First-principles data

P-type transport in RhBr3 (rhodium bromide) in #12 was studied in HSE06 + spin-orbit coupling, where its Seebeck coefficient (1e+18 cm⁻³ doping, 300 K) equals 669 μV K⁻¹, its Seebeck coefficient (1e+19 cm⁻³ doping, 300 K) equals 472 μV K⁻¹, its Seebeck coefficient (1e+20 cm⁻³ doping, 300 K) equals 283 μV K⁻¹ and its Seebeck coefficient (1e+21 cm⁻³ doping, 300 K) equals 125 μV K⁻¹.
Electrons in Hf2TlC in P63/mmc was studied in HSE06 + spin-orbit coupling, where its Seebeck coefficient (1e+20 cm⁻³ doping, 300 K) equals 1 μV K⁻¹.
P-type transport in NaC3H2O3N3·H2O in #2 was studied in HSE06 + spin-orbit coupling (remark: The holes are so heavy that they may hop rather than move in bands, which the calculation assumes), where its Seebeck coefficient (1e+18 cm⁻³ doping, 300 K) equals 757 μV K⁻¹, its Seebeck coefficient (1e+19 cm⁻³ doping, 300 K) equals 559 μV K⁻¹, its Seebeck coefficient (1e+20 cm⁻³ doping, 300 K) equals 360 μV K⁻¹ and its Seebeck coefficient (1e+21 cm⁻³ doping, 300 K) equals 164 μV K⁻¹.
N-type conduction in BiO6Re2 in #15 was studied in HSE06 + spin-orbit coupling, where its Seebeck coefficient (1e+18 cm⁻³ doping, 300 K) equals -13 μV K⁻¹, its Seebeck coefficient (1e+19 cm⁻³ doping, 300 K) equals -13 μV K⁻¹ and its Seebeck coefficient (1e+21 cm⁻³ doping, 300 K) equals -8 μV K⁻¹.
Within HSE06 + spin-orbit coupling, p-type transport in ZnS (zinc monosulfide) in #156 is found to have a Seebeck coefficient (1e+18 cm⁻³ doping, 300 K) of 542 μV K⁻¹, a Seebeck coefficient (1e+19 cm⁻³ doping, 300 K) of 347 μV K⁻¹ and a Seebeck coefficient (1e+20 cm⁻³ doping, 300 K) of 172 μV K⁻¹.
P-type transport in S8Si2SrY2 in #9 was studied in r²SCAN + spin-orbit coupling (remark: The holes are so heavy that they may hop rather than move in bands, which the calculation assumes), where its Seebeck coefficient (1e+21 cm⁻³ doping, 300 K) equals 104 μV K⁻¹.
Within HSE06 + spin-orbit coupling, electrons in HfGeTe in P4/nmm is found to have a Seebeck coefficient (1e+18 cm⁻³ doping, 300 K) of -2 μV K⁻¹ and a Seebeck coefficient (1e+19 cm⁻³ doping, 300 K) of -2 μV K⁻¹.
Within HSE06 + spin-orbit coupling, n-type conduction in NbSbSi in #129 is found to have a Seebeck coefficient (1e+21 cm⁻³ doping, 300 K) of -6 μV K⁻¹.